At the PBEsol level, substitutional Zn on the Mo site at the 1/2⟨111⟩ 71° mixed dislocation in molybdenum [Im3̄m] (1/2⟨111⟩(110) slip system, dislocation line along ⟨111⟩, one defect every 8.1 Å along the dislocation) shows a Zn nearest-neighbour distance in bulk of 2.74 angstrom and a Löwdin atomic charge on Zn (bulk) of 1.06 e.
At the PBE0-D3(BJ)/SMD//B3LYP-D4 level, the aqueous cleavage of the Si-O bond of SiH2(OH)-OSiH3 (a cluster model of hydrogen silsesquioxane) by water (3 further explicit waters, in pure water, associative path) (remark: this method missed its lab check) shows a Gibbs free energy barrier at 25 °C (largest rise from the reactants or any preceding minimum) of 77.4 kJ mol⁻¹ and a log₁₀(k_TST/s⁻¹) per bond (pure H₂O, 25 °C) of -0.8.
At the r²SCAN-D4//ωB97X-D3(BJ) level, cleavage of the Sc(NH₂)₂–NH₂ bond in gas-phase Sc(NH₂)₃ (remark: not checked against measurements) shows a BDE at 0 K of 4.22 eV.
At the LAK level, γ-Ni₃Mo (r²SCAN geometry, a < c < b setting) shows a specific Sharvin conductance, (001) plane of 0.393 ×10¹⁵ S/m², a specific Sharvin conductance, (100) plane of 0.471 ×10¹⁵ S/m², a specific Sharvin conductance, (010) plane of 1.18 ×10¹⁵ S/m², a specific Sharvin conductance, (110) plane of 0.818 ×10¹⁵ S/m², a specific Sharvin conductance, (101) plane of 0.459 ×10¹⁵ S/m² and a specific Sharvin conductance, (011) plane of 0.817 ×10¹⁵ S/m².
At the r²SCAN+rVV10 level, the removal of one surface atom as SiCl2(g) on mixed H/Cl-terminated Si(111), made from the one-H-per-top-Si-atom surface by replacing 2.6 H per nm² with Cl (in-plane supercell area: 1.15 nm2) (remark: not checked against measurements; an upper bound) shows a lowest-energy removal cost among the sites examined, any ligands taken off the surface of 6.56 eV.
According to r2SCAN, an O atom (bonded to 1 In and 2 Ga; 3.80 Å from the defect) at interstitial H (charge +1; as a hydroxyl; nearest metals Ga at 2.4 Å, In at 2.6 Å, In at 2.9 Å, In at 2.9 Å and In at 3.1 Å) in amorphous In-Ga-Zn oxide (In:Ga:Zn = 3:2:1) (remark: not checked against measurements; a learned potential made the glass; includes a lasting rearrangement of the glass; without the cell's charged background, about 0.2 eV higher per unit of positive charge; with the core hole its sign may differ) has an O 1s binding energy shift in the initial-state approximation, relative to the O mean in the pristine film of 0.16 eV and an O 1s binding energy shift without final-state effects, relative to the same atom in the absence of the defect of 0.10 eV.
At the r²SCAN+rVV10 level, a t-Hf₀.₅Zr₀.₅O₂ (110) slab in vacuum (P42/nmc, 6 cation layers) (4 H₂O adsorbed on each side of the slab per 26 Å² cell, Hf and Zr on alternating planes, indexed to a 3.6 × 3.6 × 5.2 Å bulk cell) (remark: not checked against measurements) shows an interlayer spacing between cation layers 1 and 2 (numbered from the surface, averaged over both faces) of 2.533 angstrom, an interlayer spacing between cation layers 2 and 3 (numbered from the surface, averaged over both faces) of 2.525 angstrom and an interlayer spacing between cation layers 3 and 4 (numbered from the surface, averaged over both faces) of 2.535 angstrom.
At the RPBE + transition-state theory with r²SCAN vibrations level, palladium monosilicide [Pnma] (exactly stoichiometric) (remark: the same calculation in r2SCAN missed its lab check on diffusion in compounds; a lower path may exist) shows an activation energy for net-transport (not tracer) diffusion of Pd along the a axis at 300 °C of 2.18 eV, a log10 D_Pd (cm²/s) at 100 °C, ∥ a, net transport, not tracer of -31.4, a log10 D_Pd (cm²/s) at 300 °C, ∥ a, net transport, not tracer of -21.1 and a log10 D_Pd (cm²/s) at 400 °C, ∥ a, net transport, not tracer of -18.2.
At the scalar-relativistic Hartree-Fock level, the Nb + I system (two neutral atoms in free space) (lowest-lying state found, measured from the free-atom dissociation limit) (remark: not checked against measurements) shows an interatomic potential energy U(r) at r = 1.4 Å of 60.65 eV, an interatomic potential energy U(r) at r = 1.5 Å of 42.01 eV, an interatomic potential energy U(r) at r = 1.6 Å of 28.69 eV, an interatomic potential energy U(r) at r = 1.8 Å of 12.41 eV, an interatomic potential energy U(r) at r = 2 Å of 4.336 eV and an interatomic potential energy U(r) at r = 2.2 Å of 0.374 eV.
According to r2SCAN, an O atom (neighbours Ga at 1.80 Å (which has 3 O), Zn at 1.97 Å (4 O), In at 2.05 Å (5 O); 2.92 Å from the defect) at an O vacancy (charge +1; the missing O was bonded to 1 In, 1 Ga and 2 Zn; nearest metals Ga at 1.7 Å, Zn at 2.1 Å, Zn at 2.2 Å, In at 2.4 Å and Zn at 3.5 Å) in amorphous InGaZnO_x (In/Ga/Zn molar ratio 4/2/3) (remark: a learned potential made the glass; this form is never the stable one in HSE06) has a s contribution to the local spin moment in the PAW sphere of 0.005 electrons and an on-site p spin magnetisation within the PAW radius of 0.046 electrons.
At the rev-vdW-DF2 level, CH₂CC* dissociation to CHCC* + H* at the (101̄5) surface of ruthenium shows a breaking C-H bond distance at the TS of 1.56 angstrom, a ν_imag of the transition state (magnitude, slab frozen) of 800 1/cm, a transition-state net Bader charge of the adsorbate of -0.87 e and an E_ZPE(TS) − E_ZPE(IS) of -0.16 eV.
According to r²SCAN + spin-orbit coupling + a Boltzmann size-effect model, tungsten (monocrystalline, zero surface specularity, mean over crystallographic orientations) (remark: not checked against measurements) has an electrical resistivity at T = 295 K for a square cross-section interconnect line with 5 nm width of 25.3 micro-ohm cm, an electrical resistivity at T = 295 K for a square cross-section interconnect line with 10 nm width of 15.4 micro-ohm cm, an electrical resistivity at T = 295 K for a square cross-section interconnect line with 20 nm width of 10.3 micro-ohm cm and an electrical resistivity at T = 295 K for a square cross-section interconnect line with 50 nm width of 7.24 micro-ohm cm.